Cs2LaScCd2S6 (C2/m), 1 + 1 superlattice; GGA-PBEsol; volume 28 Å³/atom
BaNiS3 (P63/mmc); r²SCAN; volume 22 Å³/atom
TaMnO2F4 (No. 123), superlattice, 1/1 stacking; GGA-PBEsol; volume 15 Å³/atom
Ti2Co4CuRh (P4/mmm), 2 + 2 superlattice; LDA; volume 11 Å³/atom